First-principles data

Calculations on ordered MoS₀.₅Se₀.₅Te (#156) (biaxially strained by -1% in the (0001) plane) with r2SCAN+rVV10 yield a unit-cell parameter a of 3.350 angstrom, a lattice parameter c of 13.55 angstrom, a density of 7.034 g/cm^3, a mean nearest-neighbour (NN) spacing of 2.585 angstrom, a distance from selenium to the closest atom in its first coordination shell of 2.549 angstrom and a largest Se–ligand distance in the first coordination shell of 2.549 angstrom. Experiment gives Ba3PbO (Pm-3m) a = 5.459 Å (antiperovskite). Calculations on inverse perovskite Ba₃PbO with PBEsol yield a unit-cell parameter a of 5.427 angstrom, a density of 6.598 g/cm^3 and a mean nearest-neighbour (NN) spacing of 2.938 angstrom. With PBE, we obtain for IrCo (#6) (biaxially strained by -1% in the (010) plane) a unit-cell parameter a of 4.525 angstrom, a b-axis lattice constant of 2.682 angstrom, a lattice parameter c of 6.301 angstrom, a density of 16.36 g/cm^3, a mean nearest-neighbour (NN) spacing of 2.528 angstrom and a distance from cobalt to the closest atom in its first coordination shell of 2.486 angstrom. With r2SCAN, we obtain for ordered Ta₀.₅Nb₀.₅O₂ (#47) (-2.4% axial strain in the [010] direction) a unit-cell parameter a of 2.930 angstrom, a b-axis lattice constant of 6.835 angstrom, a lattice parameter c of 6.985 angstrom, a density of 8.019 g/cm^3, a mean nearest-neighbour (NN) spacing of 1.996 angstrom and a distance from tantalum to the closest atom in its first coordination shell of 1.979 angstrom.